an optimally tuned hybrid (PBE-based) run on BeO (space group F-43m) finished: theoretical excess of the least direct gap over the band gap, by the optimally tuned hybrid = 0.85 eV, tuned share of exact exchange at short range = 36.6 %, spread of the Wannier function that it's tuned on = 0.81 Å²
an optimally tuned hybrid (PBE-based) run on hexagonal BN (boron nitride) (space group P6̄m2, #187) finished: theoretical excess of the least direct gap over the band gap, by the optimally tuned hybrid = 0.26 eV, tuned share of exact exchange at short range = 31.5 %, spread of the Wannier function that it's tuned on = 1.31 Å²
an optimally tuned hybrid (PBE-based) run on Nd2PdPtO5 (space group P41) (remark: 4f levels left out) finished: theoretical excess of the least direct gap over the band gap, by the optimally tuned hybrid = 0.05 eV, tuned share of exact exchange at short range = 24.2 %, spread of the Wannier function that it's tuned on = 1.54 Å²